Nb₂Pd₉Sb (P4/mmm, #123), Mn_{Nb} center, 1 of 4 replaced by PBEsol -> density of states within about 0.4 eV of the Fermi energy 0.506 states/eV per atom, spin polarization near EF 0.86 %, net spin magnetisation per cell 4.732 μ_B, maximum site-projected spin moment 4.120 μ_B